double perovskite Ca3TeO6, (10-2) slab / r2SCAN+rVV10 / E_vac − E_VBM: 4.95 eV
Si2N3H (space group Cmc21), (110) slab / r²SCAN / E_vac − E_VBM: 6.68 eV